Simulation summary

tetragonal AuCo2V2 (#127) was studied in DFT-r2SCAN, where its reflectance (450 nm) equals 61 %, its reflectance (550 nm) equals 59 %, its reflectance (633 nm) equals 57 % and its reflectance (650 nm) equals 58 %.
Within DFT-r2SCAN, orthorhombic Zn3AuCo2 (#65) is found to have a reflectance (450 nm) of 53 %, a reflectance (550 nm) of 54 %, a reflectance (633 nm) of 52 % and a reflectance (650 nm) of 51 %.
tetragonal BiSnIn6 (#123) was studied in DFT-r2SCAN, where its reflectance (450 nm) equals 83 %, its reflectance (550 nm) equals 83 %, its reflectance (633 nm) equals 84 % and its reflectance (650 nm) equals 84 %.
Within DFT-r2SCAN, Ni4Rh3Zn (I4/mmm) is found to have a reflectance (450 nm) of 67 %, a reflectance (550 nm) of 71 %, a reflectance (633 nm) of 73 % and a reflectance (650 nm) of 73 %.
Within DFT-r2SCAN, La2NiPd3Ge4 (P-4m2) is found to have a reflectance (450 nm) of 42 %, a reflectance (550 nm) of 49 %, a reflectance (633 nm) of 51 % and a reflectance (650 nm) of 51 %.
Within DFT-r2SCAN, hexagonal Sn2PtIrMg4 (#187) is found to have a reflectance (450 nm) of 44 %, a reflectance (550 nm) of 46 %, a reflectance (633 nm) of 52 % and a reflectance (650 nm) of 52 %.
Hf2TcIr (Fm-3m) was studied in DFT-r2SCAN, where its reflectance (450 nm) equals 48 %, its reflectance (550 nm) equals 54 %, its reflectance (633 nm) equals 54 % and its reflectance (650 nm) equals 53 %.
rhombohedral AuPtNi2Sc4 (#166) was studied in DFT-r2SCAN, where its reflectance (450 nm) equals 31 %, its reflectance (550 nm) equals 38 %, its reflectance (633 nm) equals 43 % and its reflectance (650 nm) equals 45 %.